Computed values

the reaction HfH(NH2)F* → Hf(NH2)F* + H* on Hf/N-terminated HfN(100) / harmonic transition-state theory on rev-vdW-DF2 (remark: this method missed its lab check on barriers) / log10 of the forward rate constant in s⁻¹ (200 °C) 6.5 / log10 of the forward rate constant in s⁻¹ (300 °C) 7.7 / log10 of the forward rate constant in s⁻¹ (400 °C) 8.5 / log10 of the backward rate constant in s⁻¹ (300 °C, per site at unit coverages) 9.8
NbC [Fm-3m], La migration by the vacancy mechanism, on Nb's site, paired with a vacancy of Nb / r2SCAN (remark: this method missed its lab check; may not be converged with the cell's size; an upper bound) / activation energy of diffusion at a fixed vacancy concentration 3.78 eV
aqueous-phase hydrolysis of the Si-Ge linkage by water in the SiH2(GeH3)-GeH3 cluster representing SiGe, no further explicit waters, etchant at 1 mol/L, direct path with no adduct / DLPNO-CCSD(T)/CBS//B3LYP-D4 plus ωB97M-V/SMD solvation (remark: this method missed its lab check; the change with temperature is unreliable; ωB97M-V's barriers for Ge and SiGe are far above those from measured etch rates) / log10 of the Eyring rate per bond in s⁻¹ (80 °C, in pure water) -13.3 / log10 of the Eyring rate per bond in s⁻¹ (160 °C, in pure water) -9.2
wurtzite Al0.67Sc0.33N(0001) capacitor with short-circuited Mo(110) electrodes, 8 cation planes thick, ordered alloy with zigzag chains of the rarer cation, bcc Mo strained to fit the film, abrupt single-domain model, with 1/3 H added for each outermost cation at its top interface, polarized away from the top interface, at the interface that the polarization points away from / r²SCAN+rVV10 (remark: not checked against measurements) / areal density of contacts from the film's Al to the electrode's Mo 13.3 per nm² / shortest length of contacts from the film's Al to the electrode's Mo 2.75 Å / mean length of contacts from the film's Al to the electrode's Mo 3.00 Å / areal density of contacts from the film's Sc to the electrode's Mo 12.1 per nm² / shortest length of contacts from the film's Sc to the electrode's Mo 2.77 Å / mean length of contacts from the film's Sc to the electrode's Mo 3.23 Å
dangling bond on a Si atom bonded to three N, with H added, near the interface of Si3N4 on GaN(1-100), 4.5 Å into the amorphous Si3N4 from interface 1 / HSE06 (remark: one site in one model) / net spin moment (charge state +2) 0.00 μB
gaseous Al(C5Me5)Me2, name: dimethyl(pentamethylcyclopentadienyl)aluminium / binary-encounter-Bethe (BEB) theory on G0W0 levels//ωB97X-D3(BJ) (remark: not checked against measurements) / total electron-impact ionization cross section at 50 eV 35.5 Å² / total electron-impact ionization cross section at 70 eV 37.0 Å² / total electron-impact ionization cross section at 100 eV 35.4 Å² / total electron-impact ionization cross section at 200 eV 27.5 Å² / total electron-impact ionization cross section at 500 eV 15.8 Å² / total electron-impact ionization cross section at 1000 eV 9.52 Å²
AlN(10-10), with one NH2 on each top Al and one H on each top N, etch step *Al + *NH2 + HCl(g) + H2O(g) → *Al-Cl + H2O(g) + NH3(g) (HCl turning NH2 into NH3, with H2O as the proton's relay), 0.93 nm² cell / transition-state theory on RPBE//r²SCAN+rVV10 (remark: not checked against measurements; a higher saddle may lie on the way; the saddle covers only a later part of the step) / log10 of the rate constant of crossing the barrier in s⁻¹ (from the start of the path, 25 °C) -8.7 / log10 of the rate constant of crossing the barrier in s⁻¹ (from the start of the path, 250 °C) 0.6 / log10 of the rate constant of crossing the barrier in s⁻¹ (from the start of the path, 600 °C) 5.7
V_O–NH complex near the m-HfO2(001)/a-SiO2 interface, 0.7 Å into the monoclinic HfO2 from interface 1 / TASK (remark: one site in one model; the same calculation in HSE06 missed its lab check) / transition level above valence band of monoclinic HfO2 (+2/0) 1.49 eV
Ni substituting for Ru at the coincidence interface of RuAl(110) with Ta-terminated WC-type TaN(0001), most stable site, one solute atom per 1.51 nm², matched at 6:10 surface cells, rotated by 24.7°, TaN strained by 1.6% and -0.5% / r2SCAN (remark: an idealized interface, with no sites tried inside the TaN) / shortest Ni-Al distance from the solute 2.40 Å / shortest Ni-Ru distance from the solute 2.80 Å / Bader charge of the Ni solute -1.22 e / Voronoi volume of the Ni solute 13.0 Å³
gaseous ZnEt(iBu), name: ethyl(isobutyl)zinc / G0W0@ωB97X-D3(BJ)//ωB97X-D3(BJ) (remark: not checked against measurements) / binding energy of occupied level 8 (counted from the highest, with levels of like energy grouped) 13.7 eV / binding energy of occupied level 9 (counted from the highest, with levels of like energy grouped) 14.2 eV / binding energy of occupied level 10 (counted from the highest, with levels of like energy grouped) 14.6 eV / binding energy of occupied level 11 (counted from the highest, with levels of like energy grouped) 14.8 eV / binding energy of occupied level 12 (counted from the highest, with levels of like energy grouped) 15.6 eV / binding energy of occupied level 13 (counted from the highest, with levels of like energy grouped) 16.3 eV
reaction Sc(Me-amd)Cp2* → Sc(CH3NC(CH3)NCH2)Cp2* + H* on Al/Sc-terminated Al3Sc(111) precovered with 15.3 Al per nm², 2.03 nm² cell, Me-amd: N,N'-dimethylacetamidinate / r²SCAN+rVV10//rev-vdW-DF2 (remark: the same calculation in rev-vdW-DF2 missed its lab check on clean surfaces' barriers; the surface itself rearranges; the layer rearranges into a higher form than its reference, and a lower one may exist; only an estimate, as no saddle converged) / activation barrier from the adsorbed reactant 1.52 eV / energy of the transition state relative to the gas-phase reactant 0.71 eV
otherwise clean Ge(001)-(2×1) surface, reaction SiH2Cl* → SiH2* + Cl* (decomposition of an adsorbed fragment; the group's Cl moves to a surface Ge atom that is bonded to its site, and its Si atom bonds to a surface Ge atom that is bonded to its site) at neighbouring atoms of two dimers in one row (Ge-SiH2Cl and Ge-Cl), 2.56 nm² cell / transition-state theory on RPBE//r²SCAN+rVV10 (remark: r2SCAN+rVV10 missed its lab check on barriers; the reference surface relaxed to a lower form) / log10 of the rate constant of crossing the barrier in s⁻¹ (300 °C) 5.4 / log10 of the rate constant of crossing the barrier in s⁻¹ (400 °C) 6.5 / log10 of the rate constant of crossing the barrier in s⁻¹ (500 °C) 7.2
germanium–germanium bond cleavage of GeH(OH)2–GeH3 by HF with H3O⁺ in water, modelling germanium, 3 further explicit waters, etchant at 1 mol/L, its parts already together, associative path / LC-ωPBE-D3(BJ)/SMD//B3LYP-D4 (remark: this method missed its lab check; the change with temperature is unreliable; ωB97M-V's barriers for Ge and SiGe are far above those from measured etch rates) / log10 of the Eyring rate per bond in s⁻¹ (80 °C, 1 mol/L of preassociated etchant) -14.8
gas-phase dissociative electron attachment e⁻ + Co(CO)(NO)(thf) → Co(NO)(thf)⁻ (as loosely held pieces) + CO, thf: tetrahydrofuran / B2GP-PLYP-D3(BJ)//ωB97X-D3(BJ) (remark: not checked against measurements) / thermochemical threshold energy at 0 K 1.21 eV
hydroxylated wurtzite ZnO(0001), with 5.6 bridging OH per nm², surface Zn atom (bonded to 3 O, and to O of the adsorbate; 1.2 Å below the adsorbate-free surface's top heavy atom; one of 2 alike) beside intact adsorbed HCOOH, coverage 0.92 per nm² / PBEsol ΔSCF on r²SCAN+rVV10 geometries (remark: the slab has an unscreened polarization field; the slab's own field lowers the top's lines by roughly 0.2 eV against the substrate's; at best metastable, as a reacted form is lower; a bond of the surface opens) / core-level Zn 2p3/2 binding-energy shift (relative to the substrate's own line) 0.20 eV
cubic Y2O3 [Ia-3, #206], Zr–O complex (Zr_Y–O_i), charge -1, C1 symmetry, local vibrational mode: the highest of 3, mainly a stretch of Zr-O / PBEsol at r²SCAN's lattice (remark: its lab check passed, but had no case like this) / harmonic wavenumber 654 cm-1
Si at the (210)[001] Σ5 STGB of bcc W, substituting for W, 1.11 solute atoms per nm² / r²SCAN + Landauer transport (remark: this method missed its lab check on pure metals' clean boundaries; the functionals differ widely on the added resistance; may not be converged) / specific resistance added to the clean boundary's 0.060 fΩ m² / specific resistance 1.47 fΩ m² / mean electron reflection probability 55.7 % / Landauer conductance per area 0.3778 ×10¹⁵ S/m²
trigonal Ta2N [P-31m, #162], C bound to the Ta vacancy, C next to 5 Ta, host N displaced off the lattice sites, including the vacancy's formation, C taken from CH4 with release of H2, removed Ta referred to the pure element / RPBE on rescaled r²SCAN geometries (remark: not checked against measurements) / solution energy (without zero-point energy) 3.23 eV / solution energy (with zero-point energy from r2SCAN) 2.70 eV
alpha-Al2O3 [R-3c], Pt on Al's site, charge -2, spin 1/2, about C1 symmetry, nucleus: O with 4 Al at 1.86 to 1.99 Å, 2.82 Å from the atom with the most spin / PBEsol on HSE06 geometries (remark: this charge is never the stable one) / isotropic ¹⁷O hyperfine coupling a -5.69 MHz / axial ¹⁷O hyperfine coupling b (A∥ = a + 2b) -1.64 MHz / quadrupole coupling eQVzz/h of ¹⁷O 2.32 MHz / net spin on the atom (in its Voronoi cell) 0.009 electrons
B-Nb2O5, Re-for-Nb substitution (ReNb) / r2SCAN (remark: this charge state isn't settled) / distance from the Re atom to its nearest neighbour, O (charge +2) 1.73 Å / displacement of the Re atom from the lattice site (charge +2) 0.10 Å / distance from the Re atom to its nearest neighbour, O (charge 0) 1.80 Å / displacement of the Re atom from the lattice site (charge 0) 0.13 Å / distance from the Re atom to its nearest neighbour, O (charge -1) 1.90 Å / displacement of the Re atom from the lattice site (charge -1) 0.16 Å
GaSb(110) clean surface, neutral N atom on Sb's site, 1.58 nm² cell / r²SCAN+rVV10 (remark: this method missed its lab check) / segregation energy from the sixth atomic layer to the top atomic layer (negative if favourable) -0.75 eV / segregation energy from the sixth atomic layer to the second atomic layer (negative if favourable) -0.59 eV / segregation energy from the sixth atomic layer to the third atomic layer (negative if favourable) 0.02 eV / segregation energy from the sixth atomic layer to the fourth atomic layer (negative if favourable) -0.10 eV
added boron atom in amorphous W2N, in one cell, at the most stable site, with nearby atoms W 2.23, W 2.23, W 2.24, W 2.25, W 2.29, W 2.36, W 2.53 Å away, without zero-point energy / PBEsol on rescaled r²SCAN geometries (remark: not checked against measurements; a learned potential made the glass) / solution energy at the most stable site (per atom, from α-rhombohedral B) -2.09 eV
amorphous Ga-Sn-Zn oxide (Ga:Sn:Zn = 1:2:4) / r2SCAN (remark: a learned potential made the glass) / mean Sn-O bond length 2.077 Å / mean Zn-O bond length 2.022 Å
cubic Ni3Al [Pm-3m, #221], randomly distributed substitutional Ni on Al sites, 2.9 per 100 lattice sites, or 12% of the Al sites, begun with parallel moments / PBEsol / shortest distance from Al to the nearest Al 3.49 Å / shortest distance from Al to the nearest Ni 2.47 Å / shortest distance from Ni to the nearest Ni 2.43 Å